1. gallium nitride, manganese incorporated on the gallium sublattice paired with fluorine in an interstitial position (Mn$_\text{Ga}$–F$_\text{i}$), charge +2, spin 1/2, about Cs symmetry, nucleus: Mn with 4 N at 1.56 to 1.90 Å, part of the defect and with the most spin: r²SCAN on HSE06 geometries (remark: transition-metal guests' couplings missed their lab check; may be spin-contaminated; the orbital term is left out, and may be large) A$_{iso}$(⁵⁵Mn) -32.3 MHz, uniaxial hyperfine parameter b of manganese-55 (defined by A∥ = a + 2b) -92.1 MHz